Zn7BeTe8O32 (C2) was studied in r²SCANh, where its calculated energy gap equals 2.73 eV.
Within r²SCAN, PuAu3 (Cmcm) is found to have a calculated energy gap of 0.00 eV.
Within r²SCAN, Hf3TaC4 (P4/mmm) is found to have a formation energy of -1.01 eV/atom.
Within r²SCAN, YScO2(O2) (Cm) is found to have an ε_inf of 4.20, a frequency of the lowest Γ-point optical mode of 166 cm-1, a top of the phonon spectrum at Γ with the LO–TO correction applied of 908 cm-1 and a mean polar phonon frequency of 317 cm-1.
Within r²SCAN, NdNiP2 (I-4m2) is found to have a bulk modulus of 121 GPa.
Y2Cd (P63/mmc) was studied in r²SCAN, where its volumetric mass density equals 5.69 g/cm³, its E_compound − E_competing phases equals 33 meV per atom, its E_coh equals 3.35 eV/atom and its DOS at the Fermi level equals 0.37 per eV per atom.
Within r²SCAN, a (11-22)-oriented MgZnSn surface (P6_3mc) is found to have a surface energy σ of 0.74 J/m^2.
The (10-10) surface of Ti2MnFe3 (P63/mmc) was studied in RPBE, where its adsorption energy of atomic oxygen at the GGA-RPBE level equals -2.59 eV.